Computed values

Within RPBE, NH₂ on H-precovered Ru(0001) at one monolayer, H in fcc hollows (undissociated, 0.99 molecules/nm²) (remark: at best metastable, as a reacted form is lower in r2SCAN+rVV10; a bond of the surface opens) is found to have a shortest interfacial N-Ru bond, adsorbate N to substrate Ru of 2.12 Å.